DFT results

Q: What does MS-B86bl give for Ir substituting for Rh in CrRh2Se4 (P-1) (1 in 8)?
A: The electronic DOS in a window of about ±0.4 eV centered on the Fermi energy is 0.352 states/eV per atom, the net spin magnetisation per cell is 0.038 μB and the largest local spin magnetic moment μ_spin is 3.367 μB.

Task: estimate the r2SCAN+SOC result for Bi substituting for As (site 1 of 2) in Sc4As3Te (P63/mmc) (16.7% Bi).
Answer: electronic DOS in a window of about ±0.4 eV centered on the Fermi energy 0.372 states/eV per atom

Q: What does PBEsol give for the V(Ge)⁰ defect in BaZn₂GeSi (I4mm, no. 107) (supercell of 25 atoms)?
A: The electronic DOS in a window of about ±0.4 eV centered on the Fermi energy is 0.267 states/eV per atom.

Task: estimate the BLYP result for CoPtSn₈ (C222, no. 21).
Answer: electronic DOS in a window of about ±0.4 eV centered on the Fermi energy 0.462 states/eV per atom